Calculated properties

## ordered Sn0.2Si0.8 in Cm, no. 8, Ge atom occupying a Si lattice site (Ge_Si) (site 2 of 5), 1 in 24
SCAN results
calculated widest gap near the Fermi level: 0.264 eV
calculated gap between filled and empty levels: 0.264 eV

## SiC in P3m1, no. 156, Rh atom occupying a Si lattice site (Rh_Si) (site 5 of 5), 1 in 20
hybrid DFT (HSE06) results
remark: doubtful: it includes the strain energy of another functional's geometry
substitution energy: 4.3 eV

## hexagonal Pt2Si, Ni atom occupying a Pt lattice site (Ni_Pt) (11-fold site), 5.56% Ni
SG4 results
density of states within about 0.4 eV of the Fermi level: 0.217 states/eV per atom

## Pb2Sn3HgS6 in P1, Al substituting for Sn (site 2 of 3), 1 in 9
DFT (PBEsol) results
lattice constant a: 4.047 Å
lattice constant b: 8.234 Å
lattice constant c: 9.213 Å
mean distance from the doped site to its 6 nearest neighbours: 2.720 Å
change in volume per atom: 0.131 %

## CaSb2O4 in C2/m, sheet, 1 layer
HISS results
electron affinity: 1.5 eV

## PdTa4 (010) in Fmmm, no. 69, 6.7 Å film
DFT (PBEsol) results
density of states within about 0.2 eV of the Fermi level: 0.935 states/eV per atom

## MoW2Ta2N5 in P-6m2, no. 187, neutral N vacancy (V_N) (next to 3 Mo and 3 W), 40-atom cell
HSE03 results
density of states within about 0.4 eV of the Fermi level: 0.279 states/eV per atom

## Ag2ZnSi2 in C2/m
DFT (PBEsol) results
volume: 17 Å³/atom

## Y6GeTe3Se2 in C2/m, no. 12
DFT (r2SCAN) results
density of states within about 0.4 eV of the Fermi level: 0.398 states/eV per atom

## Sc3SiS2 in C2/m, Ti substituting for Sc (site 1 of 2), 1 in 15
OFR2 results
density of states within about 0.4 eV of the Fermi level: 0.368 states/eV per atom

## Ti5Si3 in P63/mcm, no. 193
v2-sregTM results
density of states within about 0.4 eV of the Fermi level: 0.692 states/eV per atom

## NbScGe (001) in P4/nmm, no. 129, 7.4 Å film
SCAN+rVV10 results
remark: doubtful: it includes the strain energy of another functional's geometry
surface energy: 1.3 J/m2

## CoMg15 in P-6m2, no. 187, Zn atom occupying a Mg lattice site (Zn_Mg) (site 5 of 5), 1 in 45
r2SCAN+rVV10 results
remark: doubtful: it includes the strain energy of another functional's geometry
substitution energy: -0.4 eV

## SnCuSb (11-20) in P3m1, no. 156, 8.1 Å film
DFT (PBEsol) results
density of states within about 0.2 eV of the Fermi level: 0.633 states/eV per atom

## Cu3AsS4 in I-42m, Pb substituting for As, 1 in 4
r2SCAN+SOC results
remark: doubtful: it includes the strain energy of another functional's geometry
substitution energy: 0.0 eV

## Ta2Ti3WMo10 in Pmmm
DFT (r2SCAN) results
mean distance from Ti to its 8 nearest neighbours: 2.738 Å